Simulation summary

Formula & Space group & Case & Theory & Remark & Result \\
\hline
bare Mo(110) & - & Br atom (bonded to Ti, and to 2 Mo of the surface; one of 2 alike) of intact adsorbed TiBr4, coverage 0.89 per nm² & RPBE ΔSCF on r2SCAN+rVV10 geometries & not checked against measurements; partly dissociated, with a bond stretched by over 18%; at best metastable, as a reacted form is lower & core-level Br 3d5/2 binding-energy shift (relative to Br bonded to Ti in gaseous TiBr4, after adding the adsorbate-free surface's work function) -1.74 eV \\
In-site-doped InGaZnO4 (R3m, Ta/(Ta + In) = 4 at.%, N_Ta = 4.9×10²⁰ cm⁻³) & - & host crystal with unmixed Ga and Zn layers at its undoped r2SCAN lattice constants, regularly spaced neutral dopants, without spin-orbit effects & DFT (r2SCAN) & not checked against measurements; the Fermi level is uncertain & Fermi level above the conduction band edge 1.062 eV \\
bcc W Σ3 (112)[1-10] symmetric tilt grain boundary containing Ti solute & - & substitutional at the most open W site, one solute per 0.74 nm² & DFT (r2SCAN) & this method missed its lab check & segregation energy from a substitutional site in bulk W (negative if bound) 0.15 eV \\
C & Fd-3m, #227 & substitutional Pt dopant, charge +1, spin 1/2, about C3v symmetry, nucleus: Pt with 7 C at 1.86 to 2.52 Å, part of the defect, 1.86 Å from the atom with the most spin & DD-PBE0 on HSE06 geometries & - & net spin on the atom (in its Voronoi cell) 0.233 electrons \\
baddeleyite (ZrO2) & - & complex formed by an Y atom occupying a Zr lattice site and a N atom occupying an O lattice site, ground-state configuration in each charge state & DD-r2SCAN & its two charges lie on unlike sites or axes; not checked against measurements & transition level above valence band (+3/+1) 1.98 eV; pressure coefficient of the transition level's height above the valence band (+3/+1) -10 meV/GPa; pressure coefficient of the transition level's depth below the conduction band (+3/+1) 12 meV/GPa \\
wet-chemical scission of the tin silicate model compound SnF3–OSi(OH)3 at its Sn–O linkage by HF combined with H3O⁺ in aqueous medium & - & with 3 extra waters treated explicitly, 1 mol L⁻¹ preassembled etchant, metal first coordinates the incoming group & r2SCAN-D4/SMD//B3LYP-D4 & this method missed its lab check; in ωB97M-V/SMD it lies below a neighboring minimum, so is no barrier from that side; includes the metal's uptake of water; the metal may hold too few waters; forms with a further bridge, which can be much lower, were left out & Gibbs energy of the second transition state relative to the separated reactants (H transfer, 25 °C) -108.8 kJ/mol \\
dissociation of TaNI4* into TaNI3* and I* on N-terminated ε-TaN(10-11) & - & - & RPBE//rev-vdW-DF2 & this method puts whole depositions too far uphill & reaction energy (each species adsorbed separately) -1.52 eV \\
2H-phase WSe2 (P63/mmc) with 4.17% Ti-for-W substitution (dopant concentration 6.7×10²⁰ cm⁻³) & - & periodically doped layered bulk, dopants neutral, r2SCAN+rVV10 cell kept as before doping & r2SCAN on r2SCAN+rVV10 geometries & the same calculation in HSE06 missed its lab check & change from spin-orbit coupling in the optical effective mass (undoped host with as many holes in rigid bands) 2 % \\
antipolar orthorhombic (Pbca) Hf0.5Zr0.5O2 co-doped with 3.12 cat.% Ge and 3.12 cat.% Ti & - & fully relaxed, single Hf15Zr15GeTiO64 SQS & r2SCAN+rVV10 & - & effective coordination number of Ti 6.2; mean bond length of Ti 2.035 Å; effective coordination number of O 3.4; mean bond length of O 2.125 Å \\
Ge(100)-(2×1), with one H on each dimer atom & - & gain peak (mostly the symmetric C-H stretch of CH3 bonded to C) in the infrared difference spectrum (after less before, reacting groups only, field normal to the surface, 20 cm-1 line width) of the step Ge-H* + Hf(NEtMe)4 → Ge-Hf(NEtMe)3* + HNEtMe, 1.3 nm² cell & r2SCAN+rVV10 & not checked against measurements; the product may have lower forms & infrared intensity gained (per cell, as that of one line of the same height) 57 km/mol \\
inward diffusion of N at the Al-terminated Al3Ti(110) surface & - & the most weakly bound atom of an adsorbed layer of 5.7 N atoms/nm² (4 per cell), with the others left on the surface, from its most stable site on the surface to that up to 2.15 Å deep & RPBE + harmonic transition-state theory on rescaled rev-vdW-DF2 geometries and vibrations & not checked against measurements & log10 of the rate constant in s⁻¹ (200 °C) 8.7; log10 of the rate constant in s⁻¹ (300 °C) 9.4; log10 of the rate constant in s⁻¹ (400 °C) 9.9 \\
a-GaZnO (Ga:Zn = 1:2) & - & Ga atom (with a share of the trapped electrons; neighbours O at 1.87, 1.89 and 1.93 Å; nearest metal Zn at 2.43 Å; 4.1 Å from the defect) at interstitial H (charge -1; as a hydroxyl; nearest metals Ga at 2.3 Å, Zn at 2.4 Å, Zn at 2.6 Å, Zn at 2.7 Å and Zn at 3.0 Å) & HSE06 ΔSCF on r2SCAN geometries & not checked against measurements; a learned potential made the glass; metals trap two of the electrons, and in HSE06 such forms are almost never as stable as charge +1; includes a lasting rearrangement of the glass; without the cell's charged background, about 0.2 eV higher per unit of positive charge & core-level Ga 2p binding-energy shift (relative to its element's mean in the defect-free film) -1.05 eV \\
H-terminated Si0.5Ge0.5(100)-(2×1), one H per dimer atom, with added O at 19.6 nm⁻² & - & recoil ejection of SiO from the surface, kick along the outward normal to the group SiO as a whole with ligands that it shared with its neighbours, which has 2 Si-O, 1 Si-Ge and 1 O-Si bonds to the surface and whose Si lies 4.75 Å below the highest atom, 1.22 nm² cell at 0 K & DFT (r2SCAN) & - & mean length of its Si-O bonds to the surface (before the kick) 1.63 Å; length of its Si-Ge bond to the surface (before the kick) 2.40 Å; length of its O-Si bond to the surface (before the kick) 1.64 Å; Si-O bond length within the group (before the kick) 1.62 Å; total Bader charge of the group (before the kick) 0.84 e; mean Bader charge of the O bonded to it (before the kick) -1.63 e \\
amorphous In-Ga-Zn oxide (In:Ga:Zn = 4:2:3) & - & O atom (bonded to 1 In, 1 Ga and 1 Zn; to 2 In, 1 Ga and 1 Zn without the defect; 3.54 Å from the defect) at an O vacancy with one H 2.8 Å away (charge -1; as H on metal; the missing O was bonded to 3 In; the metals nearest to the vacant site are In at 1.9 Å, In at 2.0 Å, In at 2.5 Å, In at 3.1 Å and In at 3.2 Å) & DFT (r2SCAN) & not checked against measurements; a learned potential made the glass; metals trap two of the electrons, and in HSE06 such forms are almost never as stable as charge +1; without the cell's charged background, about 0.2 eV higher per unit of positive charge; with the core hole its sign may differ & initial-state O 1s binding-energy shift (relative to its element's mean in the defect-free film) -0.40 eV; initial-state O 1s binding-energy shift (relative to the same atom without the defect) -0.34 eV \\
Al3 Sc1 & Pm-3m, #221 & Pd randomly substituted for Al, concentration 4% on the aluminum sublattice, 2.9 per 100 sites overall, frozen ions, orientationally averaged & r2SCAN + Kubo-Greenwood on PBEsol geometries & - & residual resistivity 30.5 μΩ cm; residual resistivity per defect concentration 11 μΩ cm per % of sites \\
N2 O1 Si2 & Cmc21, #36 & complex formed by a C atom occupying a N lattice site and an Al atom occupying a Si lattice site, defect charge of 0 & DFT (r2SCAN) & such values missed their lab check & initial-state Si 2p binding-energy shift from the perfect crystal (one atom 3.0 Å from the defect's centre) -0.25 eV; initial-state O 1s binding-energy shift from the perfect crystal (one atom 3.1 Å from the defect's centre) 0.38 eV; initial-state N 1s binding-energy shift from the perfect crystal (one atom 3.1 Å from the defect's centre) 0.17 eV; initial-state O 1s binding-energy shift from the perfect crystal (one atom 3.3 Å from the defect's centre) 0.42 eV; initial-state Si 2p binding-energy shift from the perfect crystal (one atom 3.5 Å from the defect's centre, the lower in value of 2 sorts there) -0.50 eV; initial-state Si 2p binding-energy shift from the perfect crystal (one atom 3.5 Å from the defect's centre, the higher in value of 2 sorts there) -0.42 eV \\